ordered MgSe0.2Te0.8 in I-4m2, #119, at the lattice parameters of Mg5STe4
functional: r²SCAN+D3(BJ)
ε(0): 7.0

Ga2SeTe2 in Cc, #9, biaxially strained by -1.5% in the (010) plane, cell otherwise fixed
functional: r²SCAN
ε(0): 11.5

Na2In3BrCl4 in C2/m, #12
functional: GGA-PBEsol
ε(0): 23.2

ordered Cs0.5Rb0.5Ga0.5In0.5O2 in P2/m, #10
functional: GGA-PBEsol
ε(0): 26.6

α-SrSiO3 in C2/c, #15, +2.4% biaxial strain parallel to (001)
functional: r²SCAN
ε(0): 7.6
experimental value: unstrained SrSiO3 (C2/c): static permittivity 7 (approximate value)

Cs2PbCl2At2 in I4/mmm, #139, -2% strain applied along the [110] axis
functional: r²SCAN
ε(0): 10.5

Mg2Cd3SeS4 in Cm
functional: GGA-PBEsol
ε(0): 8.5

K2Li2PtO4 (potassium lithium platinum oxide) in C2/m, #12
functional: r²SCAN+D3(BJ)-ATM
ε(0): 9.0

ordered LaTlS0.5Se1.5 in P3m1, #156
functional: r²SCAN
ε(0): 21.4

Cs2PbCl4Br2 in I4/mmm, #139
functional: GGA-PBEsol
remark: doubtful
ε(0): 7.5

CsTiO6Cl in P312, #149
functional: r²SCAN
ε(0): 12.4

CsScTe2 (cesium scandium telluride) in C2/c, #15
functional: GGA-PBEsol
remark: doubtful
ε(0): 9.1

Mg2CuGaSe4 (magnesium copper gallium selenide) in I-42m, #121, +2.4% strain applied along the [110] axis
functional: r²SCAN
ε(0): 8.6

TeO2 in C2, #5, +1.5% biaxial strain parallel to (100)
functional: GGA-PBEsol
remark: doubtful: it relaxed to a cell whose proportions differ from the given one's by over 8%
ε(0): 23.2
experimental value: unstrained TeO2 (P41212): static permittivity 23.4 (single crystal, 298 K)

LiNbIrGa intermetallic in F-43m, #216
functional: GGA-PBEsol
remark: doubtful
ε(0): 37.5

YMoN3 (yttrium molybdenum nitride) in Ama2, #40, +1.5% biaxial strain parallel to (010)
functional: r²SCAN
ε(0): 27.8

Rb2SrOsO6 (rubidium strontium osmium oxide) in Fm-3m, #225
functional: r²SCAN
ε(0): 13.7

La3O4I in P4/mmm, #123
functional: SG4
ε(0): 18.1

Sr3ZnN2O in P4/mmm, #123
functional: GGA-PBEsol
remark: doubtful
ε(0): 19.5

Ga3BP3As in Amm2, #38, at the lattice parameters of Ga3BP3Sb
functional: GGA-PBEsol
remark: doubtful
ε(0): 14.0

LaAlIn2O6 in R-3
functional: r²SCAN
ε(0): 13.6

Be4ZnS5 (beryllium zinc sulfide) in R3m, #160
functional: r²SCAN
ε(0): 7.5

SrSbBiO6 in P312, #149, +1.5% strain applied along the [11-20] axis
functional: GGA-PBEsol
ε(0): 10.8

CsHF2 in R-3m, #166
functional: GGA-PBEsol
ε(0): 5.7

ordered Sr0.75Ca0.25ClBr in Cm, #8
functional: r²SCAN
ε(0): 6.1

RbIO3 in Pmn21, #31
functional: GGA-PBEsol
ε(0): 8.9

MgGeP2 in I-42d, #122, +2.4% strain applied along the [001] axis
functional: r²SCAN+D3(BJ)
ε(0): 10.6

Cu2GaAlSeS3 in P1
functional: GGA-PBEsol
remark: doubtful
ε(0): 10.4

Bi4O7 in P-1, -2% biaxial strain in the (001) plane
functional: GGA-PBEsol
remark: doubtful
ε(0): 37.5

PdTeO4 in C2/c, #15
functional: GGA-PBEsol
remark: doubtful
ε(0): 11.8

Li3NbS3Te in R3m, +2% biaxial strain in the (0001) plane, other dimensions held
functional: r²SCAN
ε(0): 4.3

Ca2Y4SO7 in R3m, #160, at the lattice parameters of Ca2In4SO7
functional: r²SCAN+D3(BJ)-ATM
ε(0): 13.1